Relaxed structures from a DFT study of Li on Zn's site next to Mg on Zn's site in ZnO (P63mc)

They can include metastable forms, forms that only their symmetry keeps from distorting, and reference structures, such as a clean host or a free molecule. Many lattices were held, and may come from another functional. Learned potentials proposed many of the starting structures, and made any amorphous part.

A supercell with the defect (1 Li, 1 Mg, 70 O and 68 Zn atoms, net moment 1 μB), relaxed in HSE06:
140
Lattice="0 11.2078 -5.2115 8.0885 -8.4059 -5.2115 -8.0885 -8.4059 -5.2115" pbc="T T T"
O -0.001 -9.34 -13.659
O 0.006 -3.738 -13.647
Zn 0.033 -7.453 -13.062
Zn -1.625 -4.673 -13.024
Mg 1.618 -4.69 -13.046
Zn -3.242 -1.863 -13.028
Zn -0.005 -1.865 -13.021
Zn 3.24 -1.865 -13.021
O 0.002 -13.079 -11.05
O -1.617 -10.276 -11.054
O 1.618 -10.279 -11.055
O 0 -7.473 -11.061
O 3.236 -7.473 -11.06
O 1.618 -4.664 -11.075
O -3.235 -1.871 -11.051
O 1.618 0.934 -11.051
O -3.236 -7.476 -11.05
O -1.618 -4.67 -11.046
O 0 -1.867 -11.046
O 3.236 -1.867 -11.046
O -4.858 0.936 -11.046
O -1.619 0.938 -11.049
O 4.855 0.939 -11.049
Zn -0.093 -14.909 -10.382
Zn -1.631 -12.132 -10.423
Zn 1.617 -12.132 -10.418
Zn 0 -9.334 -10.433
Zn -1.612 -6.543 -10.433
Zn 1.618 -6.532 -10.444
Zn -3.234 -3.732 -10.423
Zn 0.007 -3.74 -10.426
Zn 3.229 -3.74 -10.426
Zn -4.854 -0.912 -10.434
Zn -1.623 -0.93 -10.427
Zn 1.618 -0.932 -10.423
Zn 4.858 -0.929 -10.427
Zn -3.268 1.847 -10.422
Zn 6.504 1.848 -10.422
Zn -0.002 1.865 -10.422
Zn 3.239 1.865 -10.422
Li -6.468 1.569 -10.311
O -0.001 -9.345 -8.451
O 3.237 -9.345 -8.45
O 1.618 -6.539 -8.457
O -6.471 1.889 -8.452
O -1.618 -12.143 -8.447
O 1.618 -12.147 -8.444
O -3.242 -9.344 -8.448
O -4.852 -6.541 -8.441
O -1.618 -6.541 -8.449
O 4.853 -6.541 -8.449
O -6.471 -3.74 -8.44
O -3.235 -3.738 -8.44
O 0.001 -3.74 -8.447
O 3.234 -3.74 -8.447
O 6.47 -3.737 -8.441
O -4.852 -0.935 -8.447
O -1.617 -0.935 -8.447
O 1.618 -0.933 -8.443
O 4.853 -0.934 -8.447
O -3.231 1.871 -8.439
O 0.001 1.868 -8.441
O 3.234 1.868 -8.44
O 6.467 1.871 -8.439
O -4.858 4.667 -8.434
O -1.616 4.672 -8.445
O 1.618 4.671 -8.444
O 4.851 4.672 -8.445
Zn -4.861 -10.275 -7.777
Zn -1.623 -10.271 -7.815
Zn 1.618 -10.273 -7.819
Zn 4.858 -10.272 -7.815
Zn -3.226 -7.483 -7.822
Zn 0.004 -7.476 -7.828
Zn 3.232 -7.476 -7.828
Zn -4.85 -4.667 -7.827
Zn -1.615 -4.674 -7.822
Zn 1.618 -4.675 -7.822
Zn 4.85 -4.674 -7.822
Zn -6.471 -1.861 -7.828
Zn -3.238 -1.861 -7.824
Zn -0.002 -1.871 -7.827
Zn 3.238 -1.871 -7.827
Zn 6.474 -1.861 -7.824
Zn -1.622 0.932 -7.822
Zn 1.618 0.934 -7.816
Zn 4.858 0.933 -7.821
Zn -4.885 0.953 -7.85
Zn -3.227 3.733 -7.812
Zn 0.002 3.737 -7.816
Zn 3.234 3.737 -7.816
Zn -1.611 6.542 -7.817
Zn 1.618 6.542 -7.815
O -6.471 -7.267 -5.9
O -3.223 -7.477 -5.84
O 0.007 -7.477 -5.846
O 3.229 -7.477 -5.846
O 6.459 -7.476 -5.84
O -4.857 -4.677 -5.838
O -1.619 -4.675 -5.84
O 1.617 -4.673 -5.842
O 4.854 -4.675 -5.84
O -3.237 -1.871 -5.842
O -0.003 -1.874 -5.849
O 3.238 -1.874 -5.849
O -1.617 0.929 -5.839
O 1.618 0.932 -5.83
O -3.235 3.736 -5.834
O 0 3.736 -5.835
O 3.236 3.735 -5.834
O -1.618 6.536 -5.84
O 1.617 6.535 -5.838
O 0.006 9.343 -5.835
Zn -4.758 -6.506 -5.168
Zn -1.599 -6.544 -5.212
Zn 1.618 -6.539 -5.212
Zn 4.835 -6.543 -5.212
Zn -3.223 -3.727 -5.212
Zn 0.001 -3.737 -5.212
Zn 3.233 -3.737 -5.212
Zn -4.853 -0.928 -5.221
Zn -1.615 -0.939 -5.212
Zn 1.617 -0.949 -5.229
Zn 4.849 -0.939 -5.212
Zn -3.24 1.863 -5.221
Zn -0.007 1.868 -5.224
Zn 3.242 1.868 -5.223
Zn -1.619 4.674 -5.211
Zn 1.617 4.676 -5.212
Zn 0.001 7.495 -5.223
O -3.236 -3.737 -3.236
O 0.003 -3.733 -3.238
O 3.233 -3.733 -3.238
O -1.611 -0.938 -3.236
O 1.618 -0.936 -3.249
O -0.002 1.865 -3.231
Zn 1.617 0.912 -2.696
Zn 0.008 -1.869 -2.566
Zn -1.627 0.923 -2.611
Zn -0.003 3.739 -2.616
